MnFe$_{14}$Al in No. 65 / r2SCAN / highest magnetic moment on any atom 3.13 μB / magnetization 2.40 T / absolute value of the spin polarization at E$_{F}$ 53 % / energy of the lowest non-ferromagnetic order relative to the ferromagnetic state 12 meV per magnetic atom
(0001) YGaI surface in No. 164 / r2SCAN+rVV10 / work function φ 4.16 eV
ScVO$_{4}$ (scandium vanadate) in No. 13 / HSE06 / enthalpy of formation -2.92 eV per atom
Ti$_{3}$AlN in No. 63 / r2SCAN / bulk modulus K 156 GPa
(131) Ca$_{5}$ZnO$_{6}$ surface in No. 12 / r2SCAN (remark: with the H2O split) / adsorption energy of H$_{2}$O at a cation site -1.36 eV / cation-site adsorption energy of H$_{2}$O relative to that of NH$_{3}$ -0.79 eV
C$_{4}$H$_{6}$O$_{3}$ in No. 14 / HSE06 / calculated lowest direct bandgap 7.93 eV
LiZnP (lithium zinc phosphide) in No. 216 / r2SCAN+rVV10 / ρ 3.73 g cm⁻³ / energy relative to competing phases -132 meV/atom / cohesive energy E$_{c}$ 2.93 eV per atom
Bi$_{2}$NiO$_{6}$ in No. 136 / r2SCAN / shear modulus G 67 GPa / Young's modulus 176 GPa
PbTi$_{2}$O$_{5}$ in No. 59 / HSE06 / mean atomic volume 14.2 A^3/atom
(13$\bar{4}$) Cd$_{8}$Al$_{8}$Sb$_{7}$PTe$_{8}$ surface in No. 1 / r2SCAN / surface energy 0.42 J/m2
Mg$_{2}$Cd$_{3}$TeS$_{4}$ in No. 119, N substituting for S ($\mathrm{N_{S}}$) / the study of a defect (r2SCAN+rVV10, against HSE06's band edges, with one trapped carrier's self-interaction removed) / defect formation energy at mid-gap under the most favorable growth conditions 2.10 eV / ΔH$_{f}$ of the defect at E$_{F}$ = E$_{VBM}$ + E$_{g}$/2 on its energetically preferred site, in its most favorable growth limit 2.10 eV
LiAg$_{3}$Au$_{3}$ in No. 176 / r2SCAN / bulk modulus K 104 GPa